[r2SCAN] GaN (gallium mononitride), P interstitial, neutral, 1 unpaired electron: smallest eigenvalue of the on-site force-constant matrix of P = 3.5 eV/Å², intermediate principal value of the onsite force-constant tensor Φ_ii of the phosphorus atom = 30.1 eV/Å², on-site force constant of P along the stiffest direction = 45.1 eV/Å²